Formula, Space group, Case, Method, Surface energy [J/m2]
Ba2PtTe, Fm-3m, (111) surface, r²SCAN, 0.41
Ti2V2C3, C2/m, (31-1) surface, GGA-PBEsol, 2.27